Calculated properties

Task: estimate the G0W0 from r2SCAN + r2SCAN+rVV10 relaxation energies result for a boron interstitial in ordered GeSe0.25S0.75 (P-1) (an ordered alloy) (remark: a lower state may be missing; a charge may not be stable; not converged with the cell's size; not checked against measurements).
Answer: (3+/2+) triple donor level above the valence band 0.43 eV and (2+/+) double donor level above the valence band 0.37 eV

Task: estimate the DD-r2SCAN result for a complex of a magnesium-on-silicon substitution and a phosphorus-on-silicon substitution in low quartz (O2Si) (in its lowest form at each charge) (remark: its two charges lie on unlike sites or axes; not checked against measurements).
Answer: (0/-) acceptor level above the valence band 4.03 eV, pressure coefficient of the (0/-1) transition level relative to the valence band maximum 0 meV/GPa and rate of change with pressure of E_C − E_T for the (0/-1) level 129 meV/GPa